Computed values

compound; symmetry; method; result
MnFr2Te2; Ibam, No. 72; r2SCAN+rVV10; abs(m_spin) on Mn (SOC) 4.33 μ_B
gadolinium polonide (GdPo); P-6m2, No. 187; r2SCAN+rVV10; "abs(m_spin) on Gd (SOC) 7.40 μ_B; net μ_spin (SOC) 7.93 μB per formula unit"
Pa2LiRbTe5; I4/mcm, No. 140; r2SCAN+rVV10; "abs(m_spin) on Pa (SOC) 0.85 μ_B; net μ_spin (SOC) 1.86 μB per formula unit"
Ru2CrSn; Fm-3m; DFT (r2SCAN); abs(m_spin) on Cr (SOC) 2.57 μ_B
MgCoSn2V3P6O24; P1, No. 1; r2SCAN+U; "abs(m_spin) on Co (SOC) 2.60 μ_B; net μ_spin (SOC) 8.00 μB per formula unit"
cerium tritelluride (CeTe3); Cmcm, No. 63; r2SCAN+rVV10; "abs(m_spin) on Ce (SOC) 0.86 μ_B; net μ_spin (SOC) 0.84 μB per formula unit"
BiCeTl2S4; P2/m, No. 10; r2SCAN+rVV10; abs(m_spin) on Ce (SOC) 0.94 μ_B
RhCu3Tl2F12; C2/m, No. 12; r2SCAN+U; "abs(m_spin) on Cu (SOC) 0.80 μ_B; abs(m_spin) on Rh (SOC) 0.57 μ_B"